Simulation summary

With r2SCAN ΔSCF on r2SCAN+rVV10 geometries, we obtain for a surface O atom (bonded to Si, and to Zn of the adsorbate; level with the adsorbate-free surface's top heavy atom) beside the adsorbed product of the step O-H* + ZnEt2 → O-ZnEt* + C2H6 on dimer-reconstructed Si₀.₅Ge₀.₅(100) bearing OH on Si and H on Ge in all dimers, in an alternating left-right pattern along the row (surface coverage 0.82 nm⁻²) (remark: its lab check passed, but had no case like this; one random arrangement of the alloy; the product may have lower forms) a core-level O 1s binding energy (from the vacuum level of the adsorbate-free surface, calibrated to one measured line) of 535.00 eV.
Calculations on an O atom (bonded to 2 Si of the surface; O-surface Si 1.63 to 1.71 Å) of reacted RuO4 (split into ORu (on Si) and 3 × O (on Si)) on dimerized Si(100) (2×1) fully covered by NH₂/H pairs, one per dimer, with the NH₂ groups in line along one side of the row (surface coverage 0.85 nm⁻²) with r2SCAN ΔSCF on r2SCAN+rVV10 geometries (remark: its lab check passed, but had no case like this; other products may be lower) yield a core-level O 1s binding energy (from the vacuum level of the adsorbate-free surface, calibrated to one measured line) of 534.98 eV.